derived from HSE06, and from the study of doping limits (r2SCAN+rVV10, against HSE06's band edges) run on Tm2MgSe4 in Fd-3m finished: Fermi energy range ΔEF between the two doping limits = 2.60 eV
DFT-HSE06 run on C4 Ga4 Ge1 in P63mc finished: calculated minimum direct band gap = 2.35 eV, bandgap calculated with spin–orbit coupling (SOC) = 1.50 eV
DFT-r2SCAN run on Fe1 Ga2 Se4 in I-4 finished: average volume per atom = 24.4 Å³ per atom
DFT-r2SCAN run on Pd5Ag2Sb in I4/mmm, (114) surface finished: surface energy γ = 1.14 J/m²